DFT results

Compound & Symmetry & System & Functional & Remark & Result \\
\hline
alpha-Al$_{2}$O$_{3}$ & - & C–Y defect pair (C$_\text{Al}$–Y$_\text{Al}$), charge +2, spin 1/2, about C1 symmetry, nucleus: Al with 6 O at 1.81 to 2.01 Å, 2.01 Å from the atom with the most spin & PBEsol on HSE06 geometries & - & quadrupole coupling constant C$_{Q}$(²⁷Al) -7.05 MHz; net spin within the atom's Voronoi cell -0.004 electrons \\
wurtzite AlN & P6$_{3}$mc & Hf–Si defect pair (Hf$_\text{Al}$–Si$_\text{Al}$), charge +1, spin 1/2, about C1 symmetry, nucleus: Al with 4 N at 1.87 to 1.95 Å, 3.26 Å from the atom with the most spin & hybrid DFT (HSE06) & sensitive to the k-mesh & quadrupole coupling constant C$_{Q}$(²⁷Al) 4.19 MHz; asymmetry of the EFG tensor 0.65; net spin within the atom's Voronoi cell 0.010 electrons; s-orbital spin population in the atom's PAW sphere 0.001 electrons; PAW-sphere p spin population of the atom 0.003 electrons; atomic d spin population ρ$_{d}$ (PAW sphere) 0.001 electrons \\